{"compound": "ScMoN₃", "space_group": "Ama2, no. 40", "system": "+3% biaxial strain in the (100) plane", "method": "MACE-MPA-0 (machine-learned potential)", "remark": "without LO-TO splitting", "highest optical phonon frequency at Γ [cm-1]": 779}
{"compound": "Hf₅Cr", "space_group": "P4/mmm, no. 123", "method": "PET-OMat-S (machine-learned potential)", "remark": "without LO-TO splitting", "highest optical phonon frequency at Γ [cm-1]": 177}
{"compound": "Ag₂HgGeS₂Te₂", "space_group": "Fmm2, no. 42", "method": "PET-OMat-S (machine-learned potential)", "remark": "without LO-TO splitting", "highest optical phonon frequency at Γ [cm-1]": 317}
{"compound": "Na₂SrSnCl₆", "space_group": "R3, no. 146", "method": "PBEsol+D3", "remark": "doubtful: it relaxed to a cell whose proportions differ from the given one's by over 8%; without LO-TO splitting", "highest optical phonon frequency at Γ [cm-1]": 227}